Computed values

formula, space group, system, theory, remark, result
ordered Mg₀.₇₅Hg₀.₂₅S, No. 25, -, M11-L, doubtful, harmonic average of the effective mass of holes over crystal directions 1.055 m0
Ag3TlZrS4, P-43m, -, LAK, -, harmonic average of the effective mass of holes over crystal directions 0.861 m0
ordered Ga₀.₆₂₅Al₀.₃₇₅As, No. 160, -, DFT-r2SCAN, -, harmonic average of the effective mass of holes over crystal directions 0.193 m0
Al₃Ge₂O₁₄Sr₃Ta, No. 150, same cell size and shape as Sr₃Ga₃Ge₂TaO₁₄, DFT-HSE06, doubtful, harmonic average of the effective mass of holes over crystal directions 2.831 m0
PbS₂Sn, No. 38, -1% (001) biaxial strain, rVV10, -, harmonic average of the effective mass of holes over crystal directions 0.207 m0; strain energy 2.085 meV per atom; mean in-plane stress σ∥ (positive = tensile) -1.260 GPa
Al₃InSTe₅, No. 8, pressure: 4.5 GPa, rVV10, -, harmonic average of the effective mass of holes over crystal directions 0.600 m0
hafnium trisulphide (HfS₃), No. 63, -, N12, -, harmonic average of the effective mass of holes over crystal directions 0.861 m0
Cl₆KNaNp, No. 8, -, DFT-HSE06, doubtful, harmonic average of the effective mass of holes over crystal directions 4.356 m0
Tl2HgSnS4, C2, on the lattice of Cs2HgSnS4, rSCAN, doubtful, harmonic average of the effective mass of holes over crystal directions 1.030 m0
BaO₁₂Sr₃Zr₄, No. 38, -, SG4, doubtful, harmonic average of the effective mass of holes over crystal directions 2.001 m0
Cu2HgSiSSe3, Cm, -, LMBJ, -, harmonic average of the effective mass of holes over crystal directions 0.457 m0
BaFeO₆Se, No. 149, -, DFT-HSE06, -, harmonic average of the effective mass of holes over crystal directions 2.374 m0; largest single-site spin moment (m_max) 1.946 Bohr magnetons
Br₆KPb₂Tl, No. 146, -, DFT-r2SCAN, -, harmonic average of the effective mass of holes over crystal directions 0.432 m0; optical transition energy (median) 5.851 eV
Cd₃S₂Se, No. 160, -, DFT-PBEsol, -, harmonic average of the effective mass of holes over crystal directions 0.249 m0
Ga₅InP₄Sb₂, No. 25, -, DFT-PBEsol, doubtful: the gap is so narrow that the bands may be inverted, harmonic average of the effective mass of holes over crystal directions 0.092 m0
Ag₃PSe₄, No. 31, -3% (001) biaxial strain, DFT-PBEsol, -, harmonic average of the effective mass of holes over crystal directions 0.778 m0; strain energy 11.36 meV per atom; mean in-plane stress σ∥ (positive = tensile) -2.512 GPa